Calculated properties

Li3Tl5Ag2O10 (space group C2/m) / r2SCAN meta-GGA / volume 13.0 Å³/atom